Zr6BAs2 (P-62m, No. 189) was studied in r2SCAN meta-GGA, where its plasma energy equals 2.28 eV, its root mean square (RMS) electron velocity on the Fermi surface equals 4.10 ×10⁵ m/s, its product of resistivity and mean free path equals 40.1 ×10⁻¹⁶ Ω m², its smallest principal plasma frequency equals 1.30 eV, its maximum plasma energy ħω_p equals 3.50 eV and its ρλ product along the best axis equals 17.6 ×10⁻¹⁶ Ω m².